Calculated properties

1. W(110) (clean surface), reaction [C6H5N]H* + Zr(NMe2)4 → [C6H5N]Zr(NMe2)3* + HNMe2 (Zr(NMe2)4 = tetrakis(dimethylamido)zirconium) at a full inhibitor layer of aniline (bound by aniline → C6H6N* + ½ H2; 2.7 per nm²), in-plane cell area 1.48 nm²: r²SCAN+rVV10 Bader charge of the reacting H atom at the transition state 0.45 e, Bader charge of the reacting Zr atom at the transition state 2.40 e
2. θ-TaN(0001) with 1 ML NH on the next-layer N sites, reaction N-H* + Hf(NMe2)4 → N-Hf(NMe2)3* + HNMe2 (Hf(NMe2)4 = tetrakis(dimethylamido)hafnium), in-plane cell area 0.89 nm²: r²SCAN+rVV10 (remark: crowded by its periodic images; its electronic state is in doubt) Bader charge of the reacting H atom at the transition state 0.48 e, Bader charge of the reacting Hf atom at the transition state 2.49 e
3. amorphous HfO2 film surface with an areal OH density of 6.7/nm², reaction O-H* + InMe3 → O-InMe2* + CH4 (InMe3 = trimethylindium) at a full inhibitor layer of aniline (bound by aniline + OH* → C6H6N* + H2O; 4.2 per nm²), less one molecule per cell,, in-plane cell area 1.19 nm²: r²SCAN+rVV10 (remark: one patch of a glass that a learned potential made) Bader charge of the reacting H atom at the transition state 0.47 e, Bader charge of the reacting In atom at the transition state 1.36 e, Bader charge of the reacting C atom at the transition state -0.47 e
4. O-terminated TiN(111) with 1 ML O on the sites of the next N layer and H on 1/3 of the O atoms, reaction O-H* + HfCl4 → O-HfCl3* + HCl at a full inhibitor layer of 3-hexyne (bound by hexyne + H* → C6H11*; 3.1 per nm²), less one molecule per cell,, in-plane cell area 1.62 nm²: r²SCAN+rVV10 Bader charge of the reacting H atom at the transition state 0.43 e, Bader charge of the reacting Hf atom at the transition state 2.53 e, Bader charge of the reacting Cl atom at the transition state -0.43 e
5. bare WC(0001), ending in W, reaction [C6H5N]H* + Hf(NMe2)4 → [C6H5N]Hf(NMe2)3* + HNMe2 (Hf(NMe2)4 = tetrakis(dimethylamido)hafnium) at a full inhibitor layer of aniline (bound by aniline → C6H6N* + ½ H2; 3.4 per nm²), 0.88 nm² cell: r²SCAN+rVV10 (remark: the layer has a lower form) Bader charge of the reacting H atom at the transition state 0.47 e, Bader charge of the reacting Hf atom at the transition state 2.46 e
6. amorphous Al2O3 with 7.2 OH per nm², reaction C7H18NO3Si* + H* → C7H19NO3Si at a full inhibitor layer of (3-aminopropyl)triethoxysilane (bound by APTES + H* → SiC7H18NO2* + C2H6O; 0.9 per nm²), 1.11 nm² cell: r²SCAN+rVV10 (remark: one patch of a glass that a learned potential made; the slab has a lower form) Bader charge of the reacting H atom at the transition state 0.64 e, Bader charge of the reacting N atom at the transition state -1.19 e
7. wz-CoO(0001) with 5.7 bridging OH nm⁻², as a model of the native oxide on cobalt, reaction O-H* + HfCp(NMe2)3 → O-Hf(NMe2)3* + CpH (HfCp(NMe2)3 = (cyclopentadienyl)tris(dimethylamido)hafnium), in-plane cell area 1.40 nm²: r²SCAN+rVV10 Bader charge of the reacting H atom at the transition state 0.34 e, Bader charge of the reacting Hf atom at the transition state 2.55 e
8. rutile SnO2(110), hydroxylated (terminal OH: 4.7 nm⁻², bridging OH: 4.7 nm⁻²), reaction O-H* + MoCl5 → O-MoCl4* + HCl, in-plane cell area 1.29 nm²: r²SCAN+rVV10 (remark: other bonds change too; sensitive to the slab's thickness; the saddle may be that of another motion) Bader charge of the reacting H atom at the transition state 0.41 e, Bader charge of the reacting Mo atom at the transition state 2.23 e, Bader charge of the reacting Cl atom at the transition state -0.46 e
9. bare Pt(111), reaction [C4H9O3P]H* + MoO2Cl2 → [C4H9O3P]MoO2Cl* + HCl at a full inhibitor layer of butylphosphonic acid (bound by BuPO3H2 → PC4H10O3* + ½ H2; 4.8 per nm²), 1.67 nm² cell: r²SCAN+rVV10 Bader charge of the reacting H atom at the transition state 0.40 e, Bader charge of the reacting Mo atom at the transition state 2.60 e, Bader charge of the reacting Cl atom at the transition state -0.37 e
10. amorphous SiO2 film surface with an areal OH density of 4.1/nm², reaction O-H* + Cu(dmap)2 → O-Cu(dmap)* + Hdmap (Cu(dmap)2 = bis(1-dimethylamino-2-propoxo)copper) at a full inhibitor layer of (dimethylamino)trimethylsilane (bound by SiMe3(NMe2) + H* → SiC3H9* + C2H7N; 2.8 per nm²), in-plane cell area 1.45 nm²: r²SCAN+rVV10 (remark: one patch of a glass that a learned potential made; the slab has a lower form) Bader charge of the reacting H atom at the transition state 0.63 e, Bader charge of the reacting Cu atom at the transition state 1.11 e
11. Co(0001) (clean surface), reaction C4H10O3P* + H2O → BuPO3H2 + OH* at a full inhibitor layer of butylphosphonic acid (bound by BuPO3H2 → PC4H10O3* + ½ H2; 5.4 per nm²), in-plane cell area 1.47 nm²: r²SCAN+rVV10 (remark: a structure isn't fully relaxed) Bader charge of the reacting H atom at the transition state 0.65 e
12. Mo(110) (clean surface), reaction [C6H5N]H* + Ta(NtBu)(NMe2)3 → [C6H5N]Ta(NtBu)(NMe2)2* + HNMe2 (Ta(NtBu)(NMe2)3 = (tert-butylimido)tris(dimethylamido)tantalum) at a full inhibitor layer of aniline (bound by aniline → C6H6N* + ½ H2; 2.6 per nm²), in-plane cell area 1.54 nm²: r²SCAN+rVV10 Bader charge of the reacting H atom at the transition state 0.46 e, Bader charge of the reacting Ta atom at the transition state 2.51 e
13. hydroxylated monoclinic ZrO2(-111) with 4.5 bridging OH nm⁻², reaction O-H* + MoO2(acac)2 → O-MoO(OH)(acac)2* (MoO2(acac)2 = bis(acetylacetonato)dioxomolybdenum), in-plane cell area 1.33 nm²: r²SCAN+rVV10 (remark: crowded by its periodic images) Bader charge of the reacting H atom at the transition state 0.60 e, Bader charge of the reacting Mo atom at the transition state 2.81 e
14. bare Cu(111), reaction C4H11O3Si* + H2O → Si(nBu)(OH)3 + OH* at a full inhibitor layer of butyltrihydroxysilane (bound by Si(nBu)(OH)3 → SiC4H11O3* + ½ H2; 5.4 per nm²), 1.48 nm² cell: r²SCAN+rVV10 Bader charge of the reacting H atom at the transition state 0.64 e
15. a-Si2N2O surface with 1.7 NH2 nm⁻², 3.4 OH nm⁻² and 3.4 NH nm⁻², reaction O-H* + MoOCl4 → O-MoCl4(OH)*, in-plane cell area 1.18 nm²: r²SCAN+rVV10 (remark: one patch of a glass that a learned potential made; the slab has a lower form) Bader charge of the reacting H atom at the transition state 0.67 e
16. amorphous Si3N4 with surface densities of 4.3 NH2 and 4.3 NH per nm², reaction N-H* + Hf(NMe2)4 → N-Hf(NMe2)3* + HNMe2 (Hf(NMe2)4 = tetrakis(dimethylamido)hafnium) at a full inhibitor layer of phenol (bound by phenol → C6H5O* + H*; 1.7 per nm²), in-plane cell area 1.16 nm²: r²SCAN+rVV10 (remark: one patch of a glass that a learned potential made; the slab has a lower form) Bader charge of the reacting H atom at the transition state 0.47 e, Bader charge of the reacting Hf atom at the transition state 2.46 e